We ran harmonic transition-state theory on optB88-vdW//rev-vdW-DF2 on Rh(CH₂CHCH₂)(CO)₂* → Rh(CO)₂* + CH₂CHCH₂* on Rh(111) precovered with 9.9 H atoms/nm² (lateral cell area: 1.01 nm²) (remark: the same calculation in rev-vdW-DF2 missed its lab check on clean surfaces' barriers; the barrier may be too high, as the path starts above the reactants' lowest state; may be too fast, as any rise to the separated fragments isn't counted) and found that its log10 of the forward rate constant in s⁻¹ (200 °C) is -3.2, its log10 of the forward rate constant in s⁻¹ (300 °C) is -0.4, its log10 of the forward rate constant in s⁻¹ (400 °C) is 1.5 and its log10 of the reaction probability per collision from the gas (300 °C, if the layer doesn't block it) is 0.0. When HCOOH(a) → HCO(a) + OH(a) on Ir(111) precovered with 2.9 × 10¹⁴ CH₂CHCH₂/cm² (lateral cell area: 1.03 nm²) is calculated with harmonic transition-state theory on optB88-vdW//rev-vdW-DF2 (remark: the same calculation in rev-vdW-DF2 missed its lab check on clean surfaces' barriers), the log10 of the forward rate constant in s⁻¹ (200 °C) is 7.5, the log10 of the forward rate constant in s⁻¹ (300 °C) is 8.2, the log10 of the forward rate constant in s⁻¹ (400 °C) is 8.7 and the log10 of the backward rate constant in s⁻¹ (300 °C, per site at unit coverages) is 8.9. When the reaction Ti(N(CH3)2)2Cl2* → Ti(N(CH3)2)Cl2* + N(CH3)2* on Al-terminated Al3Ti(110) precovered with 8.6 Cl per nm² (1.4 nm² cell) is calculated with harmonic transition-state theory on optB88-vdW//rev-vdW-DF2 (remark: the same calculation in rev-vdW-DF2 missed its lab check on clean surfaces' barriers; the surface itself rearranges; the program warned about an electronic state; may include a further rebuilding of the surface; the layer is metastable; only an estimate, as no saddle converged; may be too fast, as any rise to the separated fragments isn't counted), the log10 of the forward rate constant in s⁻¹ (200 °C) is -21.1, the log10 of the forward rate constant in s⁻¹ (300 °C) is -14.8, the log10 of the forward rate constant in s⁻¹ (400 °C) is -10.3 and the log10 of the reaction probability per collision from the gas (300 °C, if the layer doesn't block it) is -25.4. We ran harmonic transition-state theory on rev-vdW-DF2 on the reaction Ru(C2H5)Cp(CO)2* + O* → Ru(C2H4)Cp(CO)2* + OH* on Ru(0001) precovered with 5.0 O per nm² (lateral cell area: 1.59 nm²) (remark: this method missed its lab check on clean surfaces' barriers; may be too fast, as any rise to the separated fragments isn't counted) and found that its log10 of the forward rate constant in s⁻¹ (200 °C, per site at unit coverages) is -3.9, its log10 of the forward rate constant in s⁻¹ (300 °C, per site at unit coverages) is -1.1 and its log10 of the forward rate constant in s⁻¹ (400 °C, per site at unit coverages) is 0.9. When the reaction ZrCpCl3* → ZrCl3* + (Cp)* on Si-terminated ZrSi2(021) (axes c < a < b) is calculated with harmonic transition-state theory on RPBE//rev-vdW-DF2 (remark: the reactant is unbound in this method, so this means little), the log10 of the forward rate constant in s⁻¹ (200 °C) is -2.7, the log10 of the forward rate constant in s⁻¹ (300 °C) is 0.1 and the log10 of the forward rate constant in s⁻¹ (400 °C) is 2.1. When CHCCHCC(ad) → CCCHCC(ad) + H(ad) on Al/Co-terminated CoAl(110) precovered with 4.4 × 10¹⁴ O atoms/cm² (lateral cell area: 0.91 nm²) is calculated with harmonic transition-state theory on RPBE//rev-vdW-DF2 (remark: the layer rearranges into a lower form than its reference; counts from the reactant's rearranged layer), the log10 of the forward rate constant in s⁻¹ (200 °C) is 5.4, the log10 of the forward rate constant in s⁻¹ (300 °C) is 6.8, the log10 of the forward rate constant in s⁻¹ (400 °C) is 7.8 and the log10 of the backward rate constant in s⁻¹ (300 °C, per site at unit coverages) is 5.0. When the reaction Co(CO)3(NO)* → Co(CO)3* + NO* on Co/Si-terminated CoSi2(110) is calculated with harmonic transition-state theory on optB88-vdW//rev-vdW-DF2 (remark: the same calculation in rev-vdW-DF2 missed its lab check on barriers; a bond is so stretched that an adsorbate may be little more than its pieces; a ligand is bound by another atom than usual; the saddle has no imaginary mode on a rigid slab; it probably has a faster way to split), the log10 of the forward rate constant in s⁻¹ (200 °C) is 12.7, the log10 of the forward rate constant in s⁻¹ (300 °C) is 12.6 and the log10 of the forward rate constant in s⁻¹ (400 °C) is 12.6. We ran harmonic transition-state theory on RPBE//rev-vdW-DF2 on Ru(CO)₄* → Ru(CO)₃* + CO* on Al-terminated RuAl(100) with 7.4 CO nm⁻² preadsorbed (lateral cell area: 1.07 nm²) (remark: an adsorbed state may be short-lived; may be too fast, as any rise to the separated fragments isn't counted) and found that its log10 of the forward rate constant in s⁻¹ (200 °C) is 10.8, its log10 of the forward rate constant in s⁻¹ (300 °C) is 11.1 and its log10 of the forward rate constant in s⁻¹ (400 °C) is 11.4.